Computed values

At the PBEsol level, Co₂NiZnN (P4/mmm) shows a transverse speed of sound in a polycrystal of 3.219 km/s and an elastic Debye temperature of 497.9 K. According to PBEsol, Zr₅Al (Cmmm) has a transverse speed of sound in a polycrystal of 2.368 km/s and an elastic Debye temperature of 286.9 K. According to PBEsol, LuInNb₂O₈ (Cm) has a transverse speed of sound in a polycrystal of 2.727 km/s and an elastic Debye temperature of 376.0 K. At the PET-OMAD-S (machine-learned potential) level, OsRu₃Se₈ (R3̄) shows a transverse speed of sound in a polycrystal of 3.320 km/s and an elastic Debye temperature of 423.2 K. According to HSE06, Co₃PtSi₈ (Pm3̄m) has a transverse speed of sound in a polycrystal of 2.679 km/s and an elastic Debye temperature of 382.2 K. According to PBEsol, AuCuInGaTeSe3 (P1) has a transverse speed of sound in a polycrystal of 1.750 km/s and an elastic Debye temperature of 199.4 K. At the HSE06 level, CrCu2Pd (P4/mmm) shows a transverse speed of sound in a polycrystal of 2.372 km/s and an elastic Debye temperature of 330.1 K. At the N12 level, Sc₂InYN₄ (P2/m) shows a transverse speed of sound in a polycrystal of 4.528 km/s and an elastic Debye temperature of 649.8 K. At the PBEsol level, ordered Ga₀.₂Al₀.₈N (Immm) shows a transverse speed of sound in a polycrystal of 6.546 km/s and an elastic Debye temperature of 1052 K. According to PBEsol, BeO (F-43m) has a transverse speed of sound in a polycrystal of 7.130 km/s and an elastic Debye temperature of 1234 K. As measured, BeO (P63mc) has a transverse speed of sound of 7.03 km/s (ceramic, sample density 2.84 g/cm3, not fully dense). As measured, BeO (hexagonal, P63mc) has a Debye temperature of 1260 K. According to MACE-MPA-0 (machine-learned potential), Cs3RbPd2H8 (P-4) has a transverse speed of sound in a polycrystal of 1.320 km/s and an elastic Debye temperature of 153.0 K. According to r2SCAN, Ge₆S₂Te₃Se (Cm) (remark: doubtful: it relaxed to a cell whose proportions differ from the given one's by over 8%) has a transverse speed of sound in a polycrystal of 1.758 km/s and an elastic Debye temperature of 198.0 K. At the PBEsol level, RbAlBr3Cl3 (P1) shows a transverse speed of sound in a polycrystal of 0.954 km/s and an elastic Debye temperature of 96.49 K. According to PBEsol, Cs₄K₃RbTe₄ (P4̄3m) has a transverse speed of sound in a polycrystal of 1.161 km/s and an elastic Debye temperature of 104.2 K. According to PBEsol, Ba₃SrPb₂S₈ (C2) has a transverse speed of sound in a polycrystal of 1.783 km/s and an elastic Debye temperature of 193.1 K. According to PBEsol, Cd₃BeSeTe₃ (Pmm2) has a transverse speed of sound in a polycrystal of 1.786 km/s and an elastic Debye temperature of 193.5 K. At the PBEsol level, LaY₄Si₂O₁₂ (C2/m) shows a transverse speed of sound in a polycrystal of 3.746 km/s and an elastic Debye temperature of 538.8 K. At the PET-OMAD-S (machine-learned potential) level, BeZnCdS₂Se (P2₁) shows a transverse speed of sound in a polycrystal of 2.618 km/s and an elastic Debye temperature of 322.3 K. At the PET-OMAD-S (machine-learned potential) level, BaPbC4N4S4 (C2) shows a transverse speed of sound in a polycrystal of 1.853 km/s and an elastic Debye temperature of 226.6 K. According to PET-MAD-S 1.6 (machine-learned potential), Ca₂In₄Si₃Ge (Cm) has a transverse speed of sound in a polycrystal of 2.530 km/s and an elastic Debye temperature of 287.4 K. According to r2SCAN, ScBiO₄ (Cmmm) has a transverse speed of sound in a polycrystal of 3.393 km/s and an elastic Debye temperature of 479.9 K. According to PET-OMAD-S (machine-learned potential), Ta₅NbC₃ (Cm) has a transverse speed of sound in a polycrystal of 3.097 km/s and an elastic Debye temperature of 429.8 K. According to PET-MAD-S 1.6 (machine-learned potential), ordered Sn₀.₂₅Ge₀.₇₅S₂ (P1) has a transverse speed of sound in a polycrystal of 1.766 km/s and an elastic Debye temperature of 197.2 K. At the MACE-MPA-0 (machine-learned potential) level, Ag₄Cu₄BiSb₃ (P4̄3m) shows a transverse speed of sound in a polycrystal of 1.455 km/s and an elastic Debye temperature of 178.5 K.